First-principles data

Task: estimate the PBEsol on HSE06 geometries result for an O vacancy (charge 0; 2.2 Å into the amorphous InGaZn4O7 from the interface; nearest its centre are Zn at 1.7 Å, Zn at 1.8 Å and Zn at 1.8 Å) in a stack of amorphous Al₂O₃ film on amorphous InGaZn₄O₇ (remark: atoms' shifts narrowly missed their lab check; one small model of the interface).
Answer: defect-induced O 1s core-level binding-energy shift without final-state effects, for an individual atom 3.0 Å from the defect centre 0.21 eV, defect-induced O 1s core-level binding-energy shift without final-state effects, for an individual atom 3.1 Å from the defect centre 0.06 eV, mean initial-state O 1s core-electron binding energy shift (ΔCEBE) induced by the defect on 2 atoms lying 3.2 Å from its centre 0.09 eV, defect-induced O 1s core-level binding-energy shift without final-state effects, for an individual atom 3.3 Å from the defect centre 0.02 eV, defect-induced ΔE_B(O 1s) (initial state, averaged over 2 atoms 3.4 Å from the defect center, lower of 2 distinct values there) -0.01 eV and defect-induced chemical shift of the oxygen 1s binding energy (initial state, one atom, higher-valued of 2 environments at 3.4 Å from the defect centre) 0.07 eV

Task: estimate the PBEsol on HSE06 geometries result for interstitial H (charge +1; 0.6 Å into the amorphous InGaZnO4 from the interface; nearest its centre are H at 0.0 Å, O at 1.0 Å and O at 2.1 Å) in a stack of SiO₂ on InGaZnO₄ (both amorphous, model 2) (remark: atoms' shifts narrowly missed their lab check; one small model of the interface; atoms move off their sites).
Answer: defect-induced O 1s core-level binding-energy shift without final-state effects, for an individual atom 3.5 Å from the defect centre -0.04 eV, defect-induced In 3d core-level binding-energy shift without final-state effects, for an individual atom 3.6 Å from the defect centre 0.17 eV, defect-induced O 1s core-level binding-energy shift without final-state effects, for an individual atom 3.6 Å from the defect centre 0.13 eV and defect-induced In 3d core-level binding-energy shift without final-state effects, for an individual atom 3.7 Å from the defect centre 0.77 eV

Q: What does PBEsol on HSE06 geometries give for an O vacancy with added N (charge -1; 1.8 Å into the amorphous Al2O3 from the interface; nearest its centre are N at 0.0 Å, Al at 1.8 Å and Al at 1.8 Å) in a stack of amorphous Al₂O₃ film on amorphous InGaZnO₄ (remark: atoms' shifts narrowly missed their lab check; one small model of the interface)?
A: The defect-induced initial-state O 1s binding-energy shift averaged over 2 atoms 2.9 Å from the defect center (higher-valued of 2 site types at that distance) is -0.39 eV, the change in O 1s binding energy on introducing the defect (initial-state model, single atom, lower in value of 2 kinds of site 3.0 Å from the defect centre) is -0.57 eV, the defect-induced chemical shift of the oxygen 1s binding energy (initial state, one atom, higher-valued of 2 environments at 3.0 Å from the defect centre) is -0.35 eV, the initial-state O 1s core-electron binding energy shift (ΔCEBE) induced by the defect on one atom lying 3.1 Å from its centre, the 3rd of 3 classes at that radius from highest to lowest value is -0.44 eV, the defect-induced O 1s BE shift without final-state effects (one atom 3.1 Å from the defect center, 2nd highest signed value of the 3 site types there) is -0.38 eV and the defect-induced O 1s core-level binding energy shift (initial-state approximation, single atom at 3.1 Å from the defect centre, highest-valued of 3 groups there) is -0.28 eV.

Q: What does PBEsol on HSE06 geometries give for an O vacancy with added 2 F (charge 0; 2.4 Å into the amorphous InGa3Zn2O8 from the interface; nearest its centre are F at 1.0 Å, F at 1.4 Å and Ga at 1.6 Å) in a stack of amorphous HfO₂ film on amorphous InGa₃Zn₂O₈ (remark: atoms' shifts narrowly missed their lab check; one small model of the interface)?
A: The defect-induced O 1s core-level binding-energy shift without final-state effects, for an individual atom 3.6 Å from the defect centre is 0.07 eV, the defect-induced O 1s core-level binding-energy shift without final-state effects, for an individual atom 3.8 Å from the defect centre is -0.10 eV, the defect-induced ΔE_B(O 1s) (initial state, averaged over 2 atoms 3.9 Å from the defect center, lower of 2 distinct values there) is -0.10 eV, the defect-induced chemical shift of the oxygen 1s binding energy (initial state, one atom, higher-valued of 2 environments at 3.9 Å from the defect centre) is 0.03 eV and the defect-induced Ga 2p core-level binding-energy shift without final-state effects, for an individual atom 4.0 Å from the defect centre is 0.04 eV.